First-principles data

DFT-PBE gives the platinum silicide Pt2Si3 in P63/mmc, No. 194 a density of states within about 0.4 eV of the Fermi level of 0.281 states/eV per atom.
revPBE+D3(BJ) gives Bi4SeS5 in Pm, No. 6 (remark: doubtful: it includes the strain energy of another functional's geometry) a formation energy of -0.51 eV per atom.
DFT-PBEsol predicts that neutral Vac_{Cd} in magnesium cadmium zinc oxide MgCdZnO3 in P3m1, No. 156 (24-atom host supercell) has a net spin moment of the cell of 2 μB and a largest spin moment on one atom of 0.225 μB.
Experiment gives Li2Te (Fm-3m) a = 6.504 Å (antifluorite). DFT-PBEsol gives antifluorite Li2Te a lattice constant a of 6.447 Å.
DFT-r2SCAN gives the (010) facet of lithium chromium oxide Li2CrO3 in Cc, No. 9 (film thickness 12.7 Å) (remark: doubtful: it includes the strain energy of another functional's geometry) a surface energy of 0.92 J/m².
DFT-PBEsol gives neutral P_{Si} in Si3P4 in I-43d, No. 220 (supercell size: 28 atoms, chemical potential limit: Si-rich) (remark: doubtful: it includes the strain energy of another functional's geometry) a formation energy of 0.55 eV.
PW91 predicts that the (111) L12 Ag3In surface (film thickness 14.7 Å) has a work function of 4.41 eV.
DFT-HSE06 gives Cu_{Cd} in ZnCdGeSiO6 in R3, No. 146 (1/4 substitution) a computed gap between filled and empty levels of 2.961 eV, a net spin moment of the cell of 1 μB and a largest spin moment on one atom of 0.801 μB.